DFT results

Within WC, dicalcium nitride hydride (space group Fd-3m, No. 227) (remark: doubtful: it includes the strain energy of another functional's geometry) is found to have a formation energy of -0.86 eV/atom. the (100) YAgSe2 surface (space group P-42_1m, No. 113) (film thickness 6.6 Å) was studied in r2SCAN+rVV10 (remark: doubtful: it includes the strain energy of another functional's geometry), where its surface energy equals 0.66 J/m2. the (001) Mn6Co5Ni surface (space group Immm, No. 71) (film thickness 6.0 Å) was studied in GGA-PBEsol, where its density of states within about 0.2 eV of the Fermi level equals 1.266 states/eV per atom and its largest spin moment on one atom equals 3.290 μB. Within r2SCAN+rVV10, a film with its surfaces parallel to the (110) planes of niobium(II) oxide (thickness ~10 Å, W replacing the outermost Nb atoms) is found to have a density of states within about 0.2 eV of the Fermi level of 0.567 states/eV per atom. Within r2SCAN+SOC, Sb at the As position in ordered InP0.75As0.25 (space group Pmm2, No. 25) (on 1 of 4 sublattice sites) is found to have a substitution energy of 0.56 eV. the (110) RuPtNi2Al4 surface (space group P4mm, No. 99) (film thickness 4.2 Å) was studied in r2SCAN+rVV10 (remark: doubtful), where its density of states within about 0.2 eV of the Fermi level equals 0.502 states/eV per atom. N at the O position (site 1 of 4) in Rb2Se2O7 (space group C2/c, No. 15) (on 1 of 28 sublattice sites) was studied in r²SCAN, where its calculated gap between filled and empty levels equals 1.694 eV. Within r²SCAN, the (100) surface of Ca2ZrO4 (space group Pbam) (11.4 Å film) is found to have an electron affinity of 2.79 eV.